DFT results

AuPt₂Mg₈ (space group #71) by DFT-r2SCAN => electric field gradient Vzz at Au 13.8 ×10²¹ V/m², η of the EFG at Au 0.99, absolute value of the nuclear quadrupole coupling constant of gold 182 MHz, position of the highest-frequency peak in the gold NQR spectrum 105 MHz
IrSnRhO₆ (space group #102) by DFT-r2SCAN => electric field gradient Vzz at Rh 0.79 ×10²¹ V/m², η of the EFG at Rh 0.16, electric field gradient Vzz at Ir -16.0 ×10²¹ V/m², η of the EFG at Ir 0.87
InIrLa₃ (space group #65) by DFT-r2SCAN => electric field gradient Vzz at Ir -35.9 ×10²¹ V/m², η of the EFG at Ir 0.81, absolute value of the nuclear quadrupole coupling constant of iridium 708 MHz, position of the highest-frequency peak in the iridium NQR spectrum 390 MHz
AuCoNa₂H₆ (space group #164) by DFT-r2SCAN => electric field gradient Vzz at Au -48.8 ×10²¹ V/m², η of the EFG at Au 0.00, absolute value of the nuclear quadrupole coupling constant of gold 645 MHz, position of the highest-frequency peak in the gold NQR spectrum 323 MHz
PtY₂Si₃ (space group #69) by DFT-r2SCAN => electric field gradient Vzz at Pt 17.4 ×10²¹ V/m², η of the EFG at Pt 0.01
Sc3AuC (space group Imma) by DFT-r2SCAN => electric field gradient Vzz at Au -17.3 ×10²¹ V/m², η of the EFG at Au 0.58, absolute value of the nuclear quadrupole coupling constant of gold 229 MHz, position of the highest-frequency peak in the gold NQR spectrum 121 MHz
Pt2Ga5 (space group C2/c) by DFT-r2SCAN => electric field gradient Vzz at Pt 13.5 ×10²¹ V/m², η of the EFG at Pt 0.46
Al₂ZnPt (space group #63) by DFT-r2SCAN => electric field gradient Vzz at Pt 21.5 ×10²¹ V/m², η of the EFG at Pt 0.95